DFT results

compound; system; theory; remark; O K-edge XAS onset shift vs. the same atom in the defect-free structure [eV]; shift in the center of gravity of the O K-edge absorption relative to the same atom without the defect [eV]
a-InGaZnO4 (cooling rate 270 K/ps); "O atom (neighbours Zn at 1.92 Å (which has 4 O), Zn at 1.95 Å (4 O), Zn at 1.99 Å (4 O), Zn at 2.03 Å (4 O); 3.13 Å from the defect) at an O vacancy (charge +2; the missing O was bonded to 2 In and 2 Zn; nearest metals In at 2.2 Å, In at 2.4 Å, Zn at 2.7 Å, Zn at 2.9 Å and Zn at 3.1 Å)"; LAK with a full core hole on r²SCAN geometries; "such values missed their lab check; a learned potential made the glass"; -0.12; 0.04